Computed values

HSE06 on r2SCAN geometries run on a-InGaZnO4 (cooling rate 3 K/ps), O atom (bonded to 1 In, 1 Ga and 1 Zn; 2.49 Å from the defect) at an O vacancy holding two H (charge +2; as one H on metal and a hydroxyl; the missing O was bonded to 2 In and 1 Zn; nearest metals In at 2.1 Å, Zn at 2.1 Å, In at 2.2 Å, Ga at 2.9 Å and Zn at 3.4 Å) (remark: such values missed their lab check; a learned potential made the glass) finished: ¹⁷O quadrupolar coupling constant C_Q = 5.24 MHz